Formula  Space group  System  Functional  Remark  Result
monoclinic hafnia  -  substitutional As on the Hf site, charge -2, spin 1/2, about C1 symmetry, nucleus: O with 2 Hf at 1.96 to 1.97 Å, 2.6 Å from the atom with the most spin  DFT-HSE06  this charge is never the stable one  l = 1 component of the spin population in the atom's PAW sphere 0.024 electrons
H-passivated Si0.5Ge0.5(001)-2×1, except at the reaction site  -  reaction Ge2H6(g) → GeH3* + GeH3* (dissociative adsorption) at the two atoms of one dimer (bare Si and bare Si), A = 2.46 nm² per surface cell  HSE06-D3(BJ)//r²SCAN+rVV10  r2SCAN+rVV10 missed its lab check on barriers; a lower path may exist; one random arrangement of the alloy  activation energy with respect to the adsorbed reactant 0.55 eV; TS energy vs. separated reactants -0.15 eV; ΔE‡_rev 2.68 eV; overall energy barrier (largest rise from any state to a later one) 0.55 eV
otherwise H-terminated Ge(110)  -  reaction AsH3(g) → AsH2* + H* (dissociative adsorption) at two bonded surface atoms (bare Ge and bare Ge), A = 1.36 nm² per surface cell  HSE06-D3(BJ)//r²SCAN+rVV10  not checked against measurements  reactant adsorption energy (negative if bound) -0.84 eV; reaction energy with the separated reactants as the zero of energy, to the product -1.97 eV
Si(100)-(2×1):F with one F per dimer Si atom  -  recoil ejection of F from the surface, kick 25° from the outward normal at a random open azimuth to the F atom, which has 1 F-Si bond to the surface and is outermost, 1.18 nm² cell at 0 K  RPBE on r²SCAN geometries  the same calculation in r2SCAN missed its lab check on differences between elements' cohesive energies  energy required to fully detach neutral F without re-optimisation of any atomic positions 5.50 eV
bare Ru(0001) slab  -  reaction [C6H15O3Si]* + MoO2Cl2 → Cl* + [C6H15O3Si]MoO2Cl* at a full inhibitor layer of trimethoxy(propyl)silane (bound by Si(nPr)(OMe)3 → SiC6H15O3* + ½ H2; 1.9 per nm²), 1.57 nm² supercell, gas pressure 10 Pa  transition-state theory on optB88-vdW//r²SCAN+rVV10  not checked against measurements; from a constrained structure, not a true saddle; other bonds change too; the adsorbed precursor is ionized, so this holds only at about one per cell; the product can fall back, so it assumes a further step that takes 1 s; the top may be a constrained point on the way into the layer; with estimated vibrations  log10 of the site-normalized net reaction rate in s⁻¹ at 250 °C, with competing channels neglected -7.0; log10 of the site-normalized net reaction rate in s⁻¹ at 400 °C, with competing channels neglected -8.5; log10 of the site-normalized net reaction rate in s⁻¹ at 550 °C, with competing channels neglected -9.3
gas-phase ion-pair dissociation e⁻ + TiHF2 → TiHF⁺ + F⁻ + e⁻  -  -  ωB97M-V//ωB97X-D3(BJ)  not checked against measurements  thermochemical threshold E_th(0 K) 10.60 eV
the gas-phase dissociative electron attachment e⁻ + RuO2(OH) → RuO(OH) + O⁻  -  -  B2GP-PLYP-D3(BJ)//ωB97X-D3(BJ)  not checked against measurements; a ground state's spin is unsure  thermochemical threshold E_th(0 K) 3.69 eV
bare Mo(110)  -  reaction AlMe2(OiPr) → AlMe2* + OiPr* (AlMe2(OiPr) = isopropoxodimethylaluminium), 1.12 nm² cell  RPBE//r²SCAN+rVV10  r2SCAN+rVV10 missed its lab check on barriers; a lower path may exist; other bonds change too  energy barrier with respect to the adsorbed state 0.57 eV; apparent activation energy relative to the separated reactants -0.24 eV; largest E_a from a path minimum 0.50 eV
single Mo adatom on the Co(0001) surface whose outermost layer is one-quarter Pb  -  -  RPBE  the adatom is metastable, as it's lower once it enters or rearranges the surface; the added element's arrangement is assumed  place-exchange energy with a surface atom -1.632 eV
Ti(NH)I(ads) → TiNI(ads) + H(ads) on TiN(100) with mixed N/Ti termination  -  -  optB88-vdW//rev-vdW-DF2  the same calculation in rev-vdW-DF2 missed its lab check; the barrier may be too low, as DFT didn't follow the whole path  reaction barrier measured from the adsorbed reactant 0.92 eV
reaction Ir(MeCp)(chd)* → Ir(cyclo[C(CH2)CHCHCHCH])(chd)* + H* on Ir(211)  -  chd: 1,3-cyclohexadiene  rev-vdW-DF2  -  C-H bond length in the transition state (breaking bond) 1.48 angstrom; magnitude of the imaginary frequency at the transition state in the rigid-slab approximation 833 1/cm; net Bader charge of the adsorbate at the transition state -0.22 e; ΔZPE‡ (forward) -0.17 eV
AlCl adsorbate on the (101) surface of α-cristobalite SiO2 with a single silanol coverage of 4.9 per nm²  -  coverage 0.61 × 10¹⁴ cm⁻², molecular state  r²SCAN+rVV10  this method missed its lab check; at best metastable, as a reacted form is lower in r2SCAN+rVV10  adsorption energy E_ads (negative = exothermic) -0.74 eV
BC3Lu3  Cmcm  r2SCAN-optimized geometry with lattice parameters a < b < c  DFT-PBEsol  -  Sharvin conductance per unit area through the (001) plane 0.171 ×10¹⁵ S/m²; Sharvin conductance per unit area through the (100) plane 0.162 ×10¹⁵ S/m²; Sharvin conductance per unit area through the (010) plane 0.172 ×10¹⁵ S/m²; Sharvin conductance per unit area through the (110) plane 0.177 ×10¹⁵ S/m²; Sharvin conductance per unit area through the (101) plane 0.168 ×10¹⁵ S/m²; Sharvin conductance per unit area through the (011) plane 0.174 ×10¹⁵ S/m²
hydrogen interstitial (H_i) in amorphous In-Zn oxide with In:Zn = 5:1  -  174-atom supercell, sample 7  HSE06 + transition-state theory with r²SCAN prefactors  a learned potential made the glass; the activation energy is too high, to judge by measurements  log10 D (cm²/s) at 100 °C, q = +1 -16.9; log10 D (cm²/s) at 200 °C, q = +1 -13.8; log10 D (cm²/s) at 300 °C, q = +1 -11.8; log10 D (cm²/s) at 400 °C, q = +1 -10.4
low-density amorphous InGaZnO4 (4.75 g/cm³)  -  O atom (neighbours Ga at 1.88 Å (which has 4 O), Ga at 2.03 Å (5 O), In at 2.22 Å (5 O), In at 2.27 Å (5 O)), quenched sample no. 3, free of defects, convolved with a 1 eV broadening function, energies calibrated on the observed peak of ZnO  r²SCAN with a full core hole  such values missed their lab check; a learned potential made the glass  E_onset (O K-edge, σ = 0.25 Mb) 532.09 eV; E_centroid (O K-edge XAS, 528–548 eV) 538.84 eV; O K-edge XAS peak position (1st of 5 peaks) 534.1 eV; O K-edge XAS peak position (peak 2 of 5) 535.8 eV; energy of the 3rd of 5 peaks in the O K-edge XAS spectrum 538.7 eV; O K-edge NEXAFS peak position (4th of 5) 540.5 eV
AlBr* on γ-TiAl(110) with Al termination  -  -  detailed balance with unit sticking on rev-vdW-DF2  this method missed its lab check on binding energies  log10 of the desorption rate constant in s⁻¹ at 200 °C -8.6; log10 of the desorption rate constant in s⁻¹ at 300 °C -4.3; log10 of the desorption rate constant in s⁻¹ at 400 °C -1.4
β-gallium(III) oxide  C2/m  interstitial H atom next to interstitial O, charge +1, at a 3-fold site of O, C1 symmetry, local vibrational mode: the 3rd highest of 4, mainly a stretch of O-O  PBEsol at r²SCAN's lattice  its lab check passed, but had no case like this  harmonic frequency calculated in the 80-atom host supercell with one k-point 1029 1/cm
interstitial O in an amorphous Al2O3 stack with W(110) electrodes on both sides and 6.2 extra O per nm²  -  3.3 Å deep in the electrode from interface 1, areal density 8.8×10¹³ cm⁻²  LAK  one site in one model; unstable Bader basins  Bader charge on O -1.36 e
adsorbed CH4 on Cu(111)  -  -  rev-vdW-DF2  this method missed its lab check on binding energies  harmonic-oscillator adsorption free energy at 10 Pa, 200 °C 0.68 eV; harmonic-oscillator adsorption free energy at 10 Pa, 300 °C 0.83 eV; harmonic-oscillator adsorption free energy at 10 Pa, 400 °C 0.98 eV
t-phase (P42/nmc) Hf0.5Zr0.5O2 with Mg dopants on 3.12% of cation sites and both compensating (1.56%) and uncompensated (3.12%) vacancies on the O sublattice  -  stress-free, Zr16Hf15MgO61 SQS supercell, one configuration  DFT (LDA)  not checked against measurements; the tetragonal cell is distorted, and is tetragonal only on average  calculated bandgap energy (counting any defect levels) 0.7 eV
NH2/NH-terminated amorphous Si3N4 (4.3 NH2/nm², 4.3 NH/nm²)  -  reaction N-H* + HfCl4 → N-HfCl3* + HCl at a full inhibitor layer of butyltrihydroxysilane (bound by Si(nBu)(OH)3 + NH2* → SiC4H11O3* + NH3; 3.4 per nm²), 1.16 nm² supercell, gas pressure 10 Pa  transition-state theory on optB88-vdW//r²SCAN+rVV10  not checked against measurements; an unconfirmed saddle; its edge-sharing tetrahedra may be unusually reactive; one patch of a glass that a learned potential made; the separated products may be too high; the slab has a lower form; with estimated vibrations  log10 of the site-normalized net reaction rate in s⁻¹ at 150 °C, with competing channels neglected -17.9; log10 of the site-normalized net reaction rate in s⁻¹ at 250 °C, with competing channels neglected -14.8; log10 of the site-normalized net reaction rate in s⁻¹ at 350 °C, with competing channels neglected -12.7
3C-SiC  F-43m  B on C's site next to a vacancy of C, in its lowest form at each charge  DFT-HSE06  not checked against measurements  change in defect formation energy at -1.5% volumetric strain under hydrostatic deformation, charge state +1, Fermi level at the VBM 82 meV; change in defect formation energy at +1.5% volumetric strain under hydrostatic deformation, charge state +1, Fermi level at the VBM -91 meV; change in defect formation energy at -2% biaxial strain in the (001) plane, most favorable orientation, charge state +1, Fermi level at the VBM 116 meV; change in defect formation energy at +2% biaxial strain in the (001) plane, most favorable orientation, charge state +1, Fermi level at the VBM -82 meV; formation energy at -1% strain under [110] uniaxial stress relative to the unstrained crystal, charge state +1, energetically most favourable orientation, Fermi level at the valence band maximum 73 meV; formation energy at +1% strain under [110] uniaxial stress relative to the unstrained crystal, charge state +1, energetically most favourable orientation, Fermi level at the valence band maximum -24 meV
reaction Cu(cyclo[CH2CH2CHCHCH2CHCHCH])(hfac)* → Cu(hfac)* + cyclo[CH2CH2CHCHCH2CHCHCH]* on Al-terminated θ-CuAl2(001)  -  hfac: hexafluoroacetylacetonate  optB88-vdW//rev-vdW-DF2  the same calculation in rev-vdW-DF2 missed its lab check; a pose with a barely broken bond is lower; the saddle has no imaginary mode on a rigid slab; further bonds break past the saddle  reaction barrier measured from the adsorbed reactant 1.14 eV
amorphous InGaZnO_x (In/Ga/Zn molar ratio 3/2/1)  -  O atom (neighbours Ga at 1.86 Å (which has 5 O), Zn at 2.01 Å (5 O), In at 2.13 Å (6 O)), quenched, defect-free, sample ID 2  LAK ΔSCF on r²SCAN geometries  not checked against measurements; a learned potential made the glass  O 1s XPS binding energy shift vs. the mean over O atoms in the defect-free film -0.77 eV
O vacancy in amorphous In–Zn–O with a cation ratio In:Zn of 1:3  -  E_F = E_CBM, μ = ½E(O2)  DFT-r2SCAN  a learned potential made the glass; not checked against measurements; some of its traps are shallow in r2SCAN, and may ionise in a larger cell  formation energy spread (1σ) over sites at charge 0 0.34 eV
GaN (wurtzite), Mg content 16.7% and Hf content 16.7% of cation sites  -  film orientation (0001), -2% biaxial strain, Ga32Mg8Hf8N48 simulation cell, one quasi-random structure  DFT (LDA)  not checked against measurements  cell parameter a 3.187 angstrom; c lattice parameter 5.261 angstrom
Cl segregant at the O-terminated Mo(110)/SiO2(0001) coincidence interface (SiO2 as α-quartz)  -  one impurity atom per 1.19 nm², near-coincidence match of 17:6 surface cells, in-plane rotation 4.7°, misfit accommodated by straining SiO2 -0.9% and -4.3%  DFT-r2SCAN  not checked against measurements; an idealized interface, with no sites tried inside the SiO2; the partner has distorted; the conductor would break within itself first; the fracture surfaces are metastable; the bare oxygen-rich face may have a lower form  E_seg^FS, solute from a bulk substitutional site in Mo to the Mo fracture surface (negative = binding) -6.63 eV
CO-covered Co/Si-terminated CoSi2(110)  -  in-plane cell area 1.21 nm²  r²SCAN+rVV10//rev-vdW-DF2  not checked against measurements; a forced packing, past saturation  E_ads per adsorbate at 11.5 nm⁻² (average, negative = bound) -1.24 eV
aqueous reaction CH3C(O)OOH + H16OSi10 (SMILES O[SiH]1[SiH]2[SiH2][SiH]3[SiH2][SiH]([SiH2]2)[SiH2][SiH]1[SiH2]3) → CH3COOH + H16O2Si10 (SMILES O[Si]1(O)[SiH]2[SiH2][SiH]3[SiH2][SiH]([SiH2]2)[SiH2][SiH]1[SiH2]3)  -  undissociated species, c = 1 mol/L, pure H2O as implicit solvent only  ωB97M-V/C-PCM//B3LYP-D4  checked against only a few measurements  reaction Gibbs energy Δ_rG at 25 °C -431.5 kJ mol⁻¹
parallel-aligned 2L InSe under interlayer sliding from AbbA-BccB to AbbA-CaaC stacking  -  with -1% biaxial strain applied, stacking notation starts at the bottom, capitals mark anions  DFT (LDA)  not checked against measurements; the LDA lacks long-range dispersion  interlayer adhesion energy 10.05 meV Å⁻²
the gas-phase ion-pair formation e⁻ + IrCp(CO)(CNMe) → IrCp(CO)⁺ + CNMe⁻ (as loosely held pieces) + e⁻  -  CNMe: methyl isocyanide  B2GP-PLYP-D3(BJ)//ωB97X-D3(BJ)  not checked against measurements  thermochemical threshold E_th(0 K) 10.36 eV
gas-phase DEA reaction TeOF4 + e⁻ → TeF4 + O⁻  -  -  PBE0-D3(BJ)//ωB97X-D3(BJ)  not checked against measurements  thermochemical threshold E_th(0 K) 0.28 eV